Simulation summary

| compound | space group | case | functional | remark | result |
|---|---|---|---|---|---|
| Mg3La3AuIn2 | P-62m | - | PET-OMat-S (machine-learned potential) | - | ΔHf -0.5 eV per atom |
| CaBiO2I | I4mm | (100) surface, 8.0 Å film | HSE06 hybrid DFT | - | ionisation energy 5.8 eV |
| HgPo (10-10) surface | P3_121 | d_slab = 5.3 Å | r2SCAN meta-GGA | - | ionisation energy 4.6 eV |
| Al4PAs3 | P3m1 | (11-20) surface, 7.9 Å film | HSE06 hybrid DFT | - | ionisation energy 6.1 eV |
| Br2ClInSr | P2_1/m | - | r2SCAN meta-GGA | - | calculated lowest direct band-gap energy E_dir 3.294 eV |
| BaSrSiO4 | P21/m | neutral O vacancy (site 2 of 3), 56-atom cell, from the pure elements | optB88-vdW | doubtful: it includes the strain energy of another functional's geometry | E_f 6.2 eV |
| TiMoTaC3 | C2/m | (010) surface, 13.9 Å film | r2SCAN meta-GGA | - | nearest-neighbor distance averaged over all atoms 2.130 Å; slab thickness between the outermost nuclei 12.46 Å; shortest interatomic distance 2.040 Å |
| NiP3Si2 (100) surface | Imm2 | d_slab = 5.2 Å | DFT-LDA | - | DOS within ~0.2 eV of EF 0.502 states/eV per atom |